Task: estimate the DFT (PBEsol) result for Pt2InP (Pmn21) (+1% strain applied along the [001] axis).
Answer: cell volume per atom 16.8 Å^3/atom

Task: estimate the DFT (LDA) result for shcherbinaite (vanadium(V) oxide) ((100) biaxial strain, ε = +3%) (remark: doubtful: it relaxed to a cell whose proportions differ from the given one's by over 8%).
Answer: CBM effective mass 2.06 m_0